{"formula": "Fe2NiZnC", "sg": "#123", "xc": "RPA@PBEsol", "remark": "doubtful: it includes the strain energy of another functional's geometry", "energy of mixing from Fe3ZnC and Ni3ZnC in the Pm-3m structure [meV/atom]": 7.266}